DFT results

When zircon-type TbAsO4 is calculated with r2SCAN, the largest acousto-optic figure of merit for longitudinal sound is 1.48 10⁻¹⁵ s³/kg, the largest Brillouin figure n⁷p²/ρv is 72.5 10⁻⁹ m² s/kg, the change of the mean refractive index with pressure is 1.09 10⁻³ per GPa and the largest stress-optic coefficient is 12.94 per TPa.
When ScMn6Ge6 [P6/mmm] is calculated with r²SCAN+DMFT at 600 K with a fixed double counting, paramagnetic, with an assumed rate for phonons, the resistivity at 600 K by DMFT is 160 μΩ cm and the Seebeck coefficient at 600 K by DMFT is -4.2 μV/K.